{"formula": "isolated neutral Kr–Sb diatomic system", "case": "lowest-lying state found, measured from the free-atom dissociation limit", "xc": "scalar-relativistic PBE0", "remark": "not checked against measurements", "interatomic potential energy U(r) at r = 3.5 Å [eV]": 0.097, "interatomic potential energy U(r) at r = 3.75 Å [eV]": 0.039}
{"formula": "calcium disilicide (CaSi2)", "sg": "R-3m, #166", "case": "off-center substitutional Cl at the Si site, 6c Si position, closest atom Si at 2.43 Å", "xc": "RPBE + defect scattering theory", "remark": "not checked against measurements; may not be converged with the cell's size; it's magnetic in only some functionals", "average residual resistivity per at.% over crystal directions, dilute limit [μΩ cm per at.%]": 88.1}
{"formula": "AlN(10-10) passivated with one NH2 group on every outermost Al and one H atom on every outermost N", "case": "band of the wag of NH2 bonded to Al and Hf (mixed with the twist of NH2 bonded to Al and Hf; one mode per cell) at the reacting site after the step N-H* + Hf(NMe2)4 → N-Hf(NMe2)3* + HNMe2, computational cell 0.9 nm² in area", "xc": "r²SCAN+rVV10", "remark": "not checked against measurements; noisy force constants; the product may have lower forms", "infrared intensity I_⊥ (per cell, field perpendicular to the surface plane) [km/mol]": 60}
{"formula": "bare W(110)", "case": "reaction HfI4 → HfI3* + I* at a full inhibitor layer of trimethoxy(propyl)silane (bound by Si(nPr)(OMe)3 → SiC5H13O2* + CH2O* + ½ H2; 2.0 per nm²), less one molecule per cell,, 1.48 nm² cell", "xc": "rev-vdW-DF2//r²SCAN+rVV10", "remark": "not checked against measurements; its electronic state is in doubt; the reference layer relaxed to a lower form", "energy of the transition state with respect to the separated reactants [eV]": -3.79, "E_a from the adsorbed state [eV]": 0.30, "ΔE‡ shift of the TS level by the inhibitor (inhibited − uninhibited, best site on each) [eV]": 0.91, "ΔE, separated reactants → adsorbed products [eV]": -3.79}
{"formula": "NiCuSb2", "sg": "P-3m1, #164", "xc": "TASK", "remark": "not checked against measurements", "spin-summed Fermi surface area [Å⁻²]": 25.9, "average Fermi velocity [×10⁵ m/s]": 9.66, "DOS at E_F [states/(eV atom)]": 0.328}
{"formula": "amorphous indium gallium zinc oxide (In:Ga:Zn = 2:1:2 in atomic ratio) with interstitial oxygen", "case": "local structure when q = 0: peroxide unit, O–Zn/O–In = 2.00/2.14 Å for one O and 1.93/2.27 Å for the other, E_C − E_F = 0, energy referred to ½O2", "xc": "r2SCAN", "remark": "a learned potential made the glass; not checked against measurements, and a related check on crystals missed; a single hole may be bound too weakly; one site in one model", "formation energy in charge state -1 [eV]": 0.57}
{"formula": "La2Rh7", "sg": "R-3m, #166", "case": "r2SCAN lattice parameters and atomic positions", "xc": "PBEsol + Boltzmann transport with a constant mean free path", "remark": "not checked against measurements", "transverse ordinary magnetoresistance Δρ/ρ_0 (three-axis mean, B × mean free path = 100 T·nm) [%]": 5.6, "transverse ordinary magnetoresistance Δρ/ρ_0 (three-axis mean, B × mean free path = 1000 T·nm) [%]": 93, "orbital Δρ/ρ (B ∥ I, three-axis average, Bℓ = 100 T nm) [%]": 2.8, "orbital Δρ/ρ (B ∥ I, three-axis average, Bℓ = 1000 T nm) [%]": 32}
{"formula": "unsupported (101) nanosheet comprising 2 cationic layers of t-ZrO2 (P42/nmc)", "case": "Miller indices referred to a 3.6 × 3.6 × 5.2 Å cell, 4 H2O adsorbed per 45 Å² surface cell on each side", "xc": "HSE06 on r²SCAN+rVV10 geometries", "remark": "not checked against measurements; sensitive to the arrangement of H", "unsigned vacuum potential jump ΔV_vac between opposite faces [eV]": 0.00, "ionization potential change ΔI compared with the bare slab (bulk valence band top to vacuum level, both faces averaged) [eV]": -1.58}
{"formula": "3C-SiC", "sg": "F-43m", "case": "V on C's site, charge +3, V relaxed off the site, like an interstitial beside a vacancy, no free-carrier scattering", "xc": "HSE06 (partly with r²SCAN force constants) + T-matrix and Boltzmann transport", "remark": "the same calculation in r2SCAN missed its lab check on dopants that give free carriers; the defect's scattering is probably a little low; may not be converged in the phonon mesh", "defect concentration for a 10% reduction in lattice thermal conductivity at 300 K [cm⁻³]": 1.9e+18, "defect concentration for a 50% reduction in lattice thermal conductivity at 300 K [cm⁻³]": 3.1e+19}
{"formula": "amorphous Al2O3 with 7.2 OH per nm²", "case": "reaction PhPO3H2 → C6H6O3P* + H* (by O-H scission; PhPO3H2 = phenylphosphonic acid), 1.11 nm² cell", "xc": "rev-vdW-DF2//r²SCAN+rVV10", "remark": "r2SCAN+rVV10 missed its lab check on barriers; a lower path may exist; one patch of a glass that a learned potential made; other bonds change too; the slab has a lower form", "energy of the transition state with respect to the separated reactants [eV]": -1.47}
{"formula": "GaN (wurtzite), La content 8.33% of cation sites", "case": "no applied stress, one quasirandom Ga44La4N48 supercell, single-domain homogeneous reversal by way of the h-BN-type structure", "xc": "r²SCAN+rVV10", "transition-state cell volume normalized per cation site [Å3]": 23.79, "ratio of lattice constants c/a at the transition state": 1.427, "computed band-gap energy (at the transition state) [eV]": 1.67}
{"formula": "InGaZnO4 (amorphous, low density, 5.53 g/cm³)", "case": "O atom (bonded to 1 In, 1 Ga and 2 Zn; 3.45 Å from the defect) at an O vacancy (charge 0; the missing O was bonded to 2 In and 1 Ga; nearest metals In at 1.9 Å, In at 2.0 Å, Ga at 2.9 Å, Zn at 3.9 Å and Zn at 4.0 Å)", "xc": "HSE06 on r²SCAN geometries", "remark": "such values missed their lab check; a learned potential made the glass", "C_Q (e²qQ/h) of ¹⁷O [MHz]": -3.19}
{"formula": "the aqueous cleavage of the Ge-Ge bond of GeH(GeH3)F-GeH3 (a cluster model of germanium) by water", "case": "3 further explicit waters, in pure water, associative path", "xc": "B3LYP-D4/C-PCM", "remark": "this method missed its lab check; ωB97M-V's barriers for Ge and SiGe are far above those from measured etch rates", "ΔG(lower → upper point) at T = 25 °C using the barrier-determining pair from ωB97M-V [kJ mol⁻¹]": 151.5}
{"formula": "A15 Nb3Ga", "case": "r2SCAN lattice parameters and atomic positions", "xc": "r²SCAN with spin–orbit coupling", "remark": "the lattice has imaginary phonons at 295 K in one or more functionals", "resistivity–mean free path product, constant-λ approximation [×10⁻¹⁶ Ω m²]": 7.73}
{"formula": "amorphous phase of In-Ga-Zn-O with 1:3:6 cation stoichiometry", "case": "O atom (neighbours Ga at 1.82 Å (which has 4 O), Zn at 1.90 Å (4 O), Ga at 2.06 Å (5 O)), defect-free, melt-quenched sample 3, broadened by 1 eV, energy scale aligned to the experimental peak of ZnO", "xc": "r²SCAN with a full core hole", "remark": "not checked against measurements; a learned potential made the glass", "O K-edge σ_abs at peak 1 of 4 [Mb]": 0.88, "σ_abs at O K-edge peak 2 of 4 [Mb]": 0.98, "absolute height of the 3rd of 4 oxygen K-edge absorption peaks [Mb]": 0.66, "maximum cross-section of the 4th of 4 peaks in the O K-edge absorption spectrum [Mb]": 0.42}
{"formula": "the gas-phase silylation SiH2Cl2 + SiHCl3 → SiHCl2SiCl3 + H2", "xc": "PBE0-D3(BJ)//ωB97X-D3(BJ)", "remark": "not checked against measurements", "enthalpic barrier at 298 K from infinitely separated reactants along the singlet reaction path [kJ mol⁻¹]": 246.0}
{"formula": "first transition state in the aqueous cleavage of the Si-C bond of Si(CH2SiH3)(OH)2-CH2SiH3 (a cluster model of SiC or SiCO) by F⁻", "case": "3 further explicit waters, etchant at 1 mol/L, associative path; at this point: Si-F forms", "xc": "B3LYP-D4/C-PCM", "length of the Si–C bond to the leaving group [angstrom]": 1.876, "imag. freq. (abs. value) [cm^-1]": 114, "Si-F distance (forming bond) [angstrom]": 2.160, "angle θ between the incipient bond and the bond to the leaving group (LG) [°]": 85}
{"formula": "gas-phase ion-pair formation e⁻ + GeMe(OMe)2 → GeMe(OMe)⁺ + OCH3⁻ + e⁻", "xc": "B2GP-PLYP-D3(BJ)//ωB97X-D3(BJ)", "remark": "not checked against measurements", "thermodynamic threshold energy at 0 K [eV]": 8.86}
{"formula": "Al0.67Sc0.33N (wurtzite), Y content 16.7% of cation sites", "case": "(0001)-oriented film at +1% biaxial strain, single Al24Sc16Y8N48 special quasirandom structure", "xc": "PBEsol", "remark": "the same calculation in r2SCAN+rVV10 missed its lab check", "kt2 (electromechanical coupling) [%]": 35.9}
{"formula": "Ge", "sg": "Fd-3m", "case": "in uniaxial strain normal to (100), lateral lattice held", "xc": "r2SCAN", "true stress at 1.2% tensile strain [GPa]": 1.45, "true stress at 3% tensile strain [GPa]": 3.57, "true stress at 6% tensile strain [GPa]": 6.85, "true stress at 9% tensile strain [GPa]": 9.61, "true stress at 12% tensile strain [GPa]": 12.1, "true stress at 15% tensile strain [GPa]": 14.0}
{"formula": "Sn silicate Si-O scission by F⁻(aq) (cluster model Si(OH)3-OSn(OH)3)", "case": "microsolvated by 3 extra waters, 1 mol/L etchant, associative route", "xc": "PBE0-D3(BJ)/SMD//B3LYP-D4", "remark": "this method missed its lab check; the metal has fewer neighbors than in many solids, so may react far more easily than its film; the metal may hold too few waters; forms with a further bridge, which can be much lower, were left out", "maximum Gibbs energy rise from the reactants or any minimum to a later transition state at 25 °C [kJ mol⁻¹]": 61.0, "decadic logarithm of the Eyring–Polanyi rate per bond in s⁻¹ at 25 °C with etchant at 1 mol dm⁻³": 2.1}
{"formula": "wurtzite GaN with In on 8.33% of the cation sites", "case": "(0001) film at -2% biaxial strain, one quasi-random Ga44In4N48 cell, single domain", "xc": "r2SCAN", "remark": "the same calculation in r2SCAN+rVV10 missed its lab check", "d33,f along the film normal [pm/V]": 1.34}
{"formula": "Si(100)-(2×1) slab fully H-capped at the dimers, one H per dimer atom", "case": "etch step (*Ge)2(*GeH)SiF + HF(g) + H2O(g) → (*Ge)2SiF2 + *GeH2 + H2O(g) (HF breaking the Si-Ge dimer bond, with H2O as the proton's relay; Ge in place of three of the site's Si neighbours), periodic surface cell, 1.18 nm² in area", "xc": "rev-vdW-DF2//r²SCAN+rVV10", "remark": "not checked against measurements", "E_coads of both molecules before reaction (negative if bound) [eV]": -0.73, "energy of the separated products relative to the separated reactants [eV]": -1.28, "reaction energy before product desorption, relative to the separated reactants [eV]": -1.47, "reaction energy of the product desorption step [eV]": 0.19}
{"formula": "3-atom copper cluster adsorbed on the hydrogen-passivated Si0.5Ge0.5(100)-(2×1) surface (one H on every dimer atom)", "case": "putative global minimum, unreacted with the surface", "xc": "r²SCAN+rVV10", "remark": "this method missed its lab check; rests on an intact structure that is metastable against reacting with the surface; the flat form isn't level", "E_f/atom, referenced to the bulk metal [eV]": 1.50, "average binding energy per atom of the supported cluster, free-atom reference (positive = bound) [eV]": 2.64}
{"formula": "bare Mo(110)", "case": "C atom (bonded to H and 2 C, and to 2 Mo of the surface) of intact adsorbed PhSH, coverage 0.89 per nm²", "xc": "r²SCAN ΔSCF on r²SCAN+rVV10 geometries", "remark": "its lab check passed, but had no case like this; at best metastable, as a reacted form is lower", "C 1s XPS peak position on a Fermi-referenced binding-energy scale calibrated with one measured line [eV]": 284.62}
{"formula": "amorphous In-Ga-Zn oxide (In:Ga:Zn = 10:1:1)", "case": "In atom (neighbours O at 2.10, 2.11, 2.13, 2.15 and 2.22 Å; nearest metal In at 3.18 Å; 2.35 Å from the defect) at an O vacancy (charge +1; the missing O was bonded to 4 In; nearest metals In at 2.2 Å, In at 2.2 Å, In at 2.3 Å, In at 2.3 Å and In at 3.4 Å)", "xc": "HSE06 on r²SCAN geometries", "remark": "a learned potential made the glass; it may ionize in a larger cell; this form is never the stable one in HSE06", "s-like net spin within the atom's PAW radius [electrons]": 0.010, "p-projected spin density integrated over the atomic PAW sphere [electrons]": 0.006, "local d spin magnetization in the PAW sphere [electrons]": 0.004}
{"formula": "non-crystalline Ga2O3", "case": "Ga atom (neighbours O at 1.91, 1.91, 1.91 and 1.92 Å; nearest metal Ga at 2.90 Å; 1.66 Å from the defect) at an O vacancy (charge +1; the missing O was bonded to 3 Ga; nearest metals Ga at 1.7 Å, Ga at 2.0 Å, Ga at 2.3 Å, Ga at 3.3 Å and Ga at 3.3 Å)", "xc": "HSE06 on r²SCAN geometries", "remark": "not checked against measurements; a learned potential made the glass; this method's Ga and In couplings were 30 to 70% too small in two measured radicals; the isotropic part lacks core polarization; this form is never the stable one in HSE06", "⁶⁹Ga Fermi-contact hyperfine constant [MHz]": 631, "⁶⁹Ga hyperfine tensor eigenvalue closest to zero [MHz]": 594, "intermediate-magnitude ⁶⁹Ga A-tensor principal component [MHz]": 599, "gallium-69 principal hyperfine parameter A of largest magnitude [MHz]": 700}
{"formula": "an isolated pair of neutral Na and Ba atoms", "case": "lowest electronic state found, spin-unrestricted", "xc": "scalar-relativistic r²SCAN", "⟨S**2⟩ at r = 1.8 Å": 1.02, "⟨S**2⟩ at r = 2 Å": 1.02, "⟨S**2⟩ at r = 2.2 Å": 1.03, "⟨S**2⟩ at r = 2.4 Å": 1.02, "⟨S**2⟩ at r = 2.6 Å": 1.00, "⟨S**2⟩ at r = 2.8 Å": 0.97}
{"formula": "amorphous GaZnO_x (Ga/Zn = 5/1)", "case": "Zn atom (neighbours O at 1.94, 1.94, 2.07 and 2.20 Å; nearest metal Ga at 3.12 Å; 2.19 Å from the defect) at an O vacancy (charge +1; the missing O was bonded to 3 Ga and 1 Zn; nearest metals Ga at 1.6 Å, Zn at 2.2 Å, Ga at 2.5 Å, Ga at 2.5 Å and Ga at 3.2 Å)", "xc": "r2SCAN", "remark": "not checked against measurements; a learned potential made the glass; the isotropic part lacks core polarization; this form is never the stable one in HSE06", "isotropic ⁶⁷Zn hyperfine coupling constant [MHz]": 7.1, "⁶⁷Zn hyperfine principal value (smallest in magnitude) [MHz]": 5.2, "intermediate-magnitude ⁶⁷Zn A-tensor principal component [MHz]": 6.5, "principal ⁶⁷Zn HFCC (largest in magnitude) [MHz]": 9.8}
{"formula": "decomposition of chemisorbed or physisorbed CH3CCC(CH3)O to surface-bound CH3CCCCH3 and O on Al/Ni-terminated NiAl(110)", "xc": "optB88-vdW//rev-vdW-DF2", "remark": "not checked against measurements", "ΔE_rxn (species adsorbed separately) [eV]": -0.36}
{"formula": "hexagonal wurtzite ZnO(0001) surface hydroxylated with 5.6 bridge-bonded OH per nm²", "case": "reaction O-H* + InMe3 → O-InMe2* + CH4 (first ligand exchange), slab model with a 1.08 nm² lateral cell", "xc": "RPBE//r²SCAN+rVV10", "remark": "not checked against measurements; the polar slab has an unscreened field", "binding energy before reaction (negative if bound) [eV]": -0.19, "reaction energy with both reactants and products at infinite separation [eV]": -1.32, "reaction energy at the most stable site found, from separated reactants to separated products [eV]": -1.37, "reaction energy ΔE, separated reactants → adsorbed products (before desorption) [eV]": -1.12, "E_des (product) [eV]": -0.19}
{"formula": "am-SrTiO3", "xc": "HSE06 on r²SCAN+rVV10 cells", "remark": "a learned potential made the glass", "computed HOMO–LUMO gap including tail states [eV]": 4.80}